At the ωB97M-V/SMD//B3LYP-D4 level, the fourth transition state in the aqueous oxidation of the Ge-Si bond of Ge(SiH3)(OH)2-SiH3 (a cluster model of SiGe) by H2O2 (no further explicit waters, etchant at 1 mol/L, multistep oxidation; at this point: Ge-O forms, O-O breaks and H transfer) shows an intrinsic atomic orbital (IAO) charge on the Ge center of 0.46 e, an IAO charge on the leaving Si of 1.03 e and a Wiberg bond order of the Ge–O bond being formed of 0.39.